First-principles data

Formula & Space group & Theory & Result \\
\hline
monoclinic K$_3$Tm$_2$SbTe$_6$ & C2/m & r2SCAN+rVV10 & E$_{form}$ -1.29 eV per atom \\
hexagonal Ca$_3$ZnAl$_3$Si$_2$ & P$\bar{6}$2m & DFT (r2SCAN) & K$_0$ 64 GPa \\